Computed values

Cu atom occupying an Ru site in amorphous Ru50Ta50, averaged over the different sites
functional: PBEsol on r2SCAN geometries
remark: not checked against measurements; a learned potential made the glass; only 2 sites gave a value; sites were chosen for an easy hop of the host's atom
impurity–vacancy binding energy with a neighboring V_Ru (positive values mean attraction): -0.13 eV
barrier to jump into a neighbouring Ru vacancy: 0.63 eV

Au on Ru's site in amorphous Ru50Ta50, mean over sites
functional: r2SCAN meta-GGA
remark: not checked against measurements; a learned potential made the glass; only 1 site gave a value; sites were chosen for an easy hop of the host's atom
impurity–vacancy binding energy with a neighboring V_Ru (positive values mean attraction): 0.24 eV
barrier to jump into a neighbouring Ru vacancy: 0.87 eV

W atom occupying an Ru site in amorphous Ru37Ta37N26, averaged over the different sites
functional: r2SCAN meta-GGA
remark: not checked against measurements; a learned potential made the glass; only 2 sites gave a value; sites were chosen for an easy hop of the host's atom
impurity–vacancy binding energy with a neighboring V_Ru (positive values mean attraction): 0.20 eV
barrier to jump into a neighbouring Ru vacancy: 1.15 eV
ΔEa vs Ru self-diffusion, vacancy hop (barrier difference − binding): -0.51 eV

Na on Ru's site in amorphous Ru37Ta37N26, mean over sites
functional: r2SCAN meta-GGA
remark: not checked against measurements; a learned potential made the glass; some hops differ from the host atom's; only 2 sites gave a value; sites were chosen for an easy hop of the host's atom
impurity–vacancy binding energy with a neighboring V_Ru (positive values mean attraction): 0.63 eV

Rh atom occupying an Ru site in amorphous Ru72B28, averaged over the different sites
functional: PBEsol on r2SCAN geometries
remark: not checked against measurements; a learned potential made the glass; sites were chosen for an easy hop of the host's atom
impurity–vacancy binding energy with a neighboring V_Ru (positive values mean attraction): 0.09 eV
barrier to jump into a neighbouring Ru vacancy: 0.57 eV